At the LDA level, Al7P3As2Sb2 (R3m) shows an orientationally averaged effective hole mass (harmonic average) of 0.263 mₑ. At the r²SCAN level, a nanosheet of GeSb2STe3 (+3% uniaxial strain in its plane, at right angles to a shortest lattice vector) shows a ΔE vs. the undeformed cell of 3.143 meV/atom and a uniaxial membrane stress (negative in compression) of 1.653 N/m.